DFT results

Compound & Symmetry & System & Method & Remark & Fermi-contact hyperfine coupling a for silicon-29 [MHz] & Axial component b of the ²⁹Si hyperfine tensor (A∥ = a + 2b) [MHz] \\
\hline
diamond cubic Si & Fd-3m & interstitial C, charge +1, spin 1/2, about C2v symmetry, nucleus: Si with 4 Si at 2.29 to 2.36 Å, 3.39 Å from the atom with the most spin, mean of 2 alike & DD-PBE0 on HSE06 geometries & the isotropic part lacks core polarization & -33.2 & -5.20 \\